We ran r2SCANh on KBa31Ti7PN32 (P1) and found that its theoretical E<sub>g</sub> is 1.88 eV.